- SnSi5C2 (space group Pmm2), +5.4% shear strain between [010] and [100]: r2SCAN (remark: doubtful) 589 nm extinction coefficient 3.665
- C₃₁H₂₇NO (space group P1), (100) biaxial strain, ε = +1.2%: rVV10 computed band gap E_g 1.94 eV